Cs2CaCrI6 (C2/m) | HSE06 | size of the largest magnetic moment inside any chromium atomic sphere: 3.73 Bohr magnetons
Tl₂SrNb₂O₇ (C2/m, monoclinic) | r2SCAN+rVV10 shifted to the HSE06 gap | calculated E_onset − Eg: 1.58 eV | lowest photon energy with direct absorption coefficient α_dir ≥ 10 μm⁻¹: 4.21 eV | direct optical absorption coefficient α at λ = 589 nm: 0.00 per μm | ideal PCE at 0.5 μm absorber thickness (direct transitions only): 0.1 %
RbICl₂ (R-3m, rhombohedral) | r2SCAN+rVV10 | calculated band gap: 2.30 eV
Na₄BaHg₃F₁₂ (Im-3, cubic) | HSE06 | calculated band gap: 4.05 eV
Ni₂H (P-3m1, trigonal) | r2SCAN | unscreened plasma frequency: 4.64 eV | r.m.s. Fermi speed: 2.28 ×10⁵ m/s | product of resistivity and mean free path: 6.20 ×10⁻¹⁶ Ω m² | minimum plasma energy ħω_p: 4.13 eV | maximum Drude plasma frequency: 4.88 eV | resistivity scaling figure of merit ρλ for the best axis: 5.18 ×10⁻¹⁶ Ω m²
ordered RhGe₀.₂₅Si₀.₇₅ (Pm, monoclinic) | r2SCAN | EFG tensor eigenvalue Vzz for Ge: -8.47 ×10²¹ V/m² | germanium electric field gradient (EFG) asymmetry parameter: 0.63 | Ge NQCC (absolute value): 40.1 MHz | highest Ge NQR frequency: 6.47 MHz
C₁₇H₉Cl₂NO₃Pb (P-1, triclinic) | HSE06 | calculated band gap: 2.27 eV
Ra₂LaAmO₆ (I4/m, tetragonal) | r2SCAN | nearest-neighbour Am–O distance: 2.14 Å | nearest-neighbour La–O distance: 2.38 Å | nearest-neighbour Ra–O distance: 2.90 Å
Zr₃Fe₈Ir (R3m, rhombohedral) | r2SCAN | avg. Bader vol. (Zr): 13.7 Å3 | avg. Bader vol. (Fe): 13.6 Å3 | avg. Bader vol. (Ir): 21.8 Å3
Ba₂RuCuGa₆ (R-3m, rhombohedral) | r2SCAN | unscreened plasma frequency: 2.61 eV | r.m.s. Fermi speed: 3.55 ×10⁵ m/s | product of resistivity and mean free path: 28.9 ×10⁻¹⁶ Ω m² | minimum plasma energy ħω_p: 2.33 eV | maximum Drude plasma frequency: 2.74 eV | resistivity scaling figure of merit ρλ for the best axis: 26.0 ×10⁻¹⁶ Ω m²
V₂NiPt₃ (Pmm2, orthorhombic) | r2SCAN | average net Bader charge per V atom: 1.25 e | average net Bader charge per Ni atom: -0.11 e | average net Bader charge per Pt atom: -0.80 e
Zr₅Rh₂Al₄ (Pbam, orthorhombic) | r2SCAN | Zr 4d contribution to N(EF) in states per eV per Zr atom: 0.53 | Rh 4d contribution to N(EF) in states per eV per Rh atom: 0.26 | Al 3p contribution to N(EF) in states per eV per Al atom: 0.16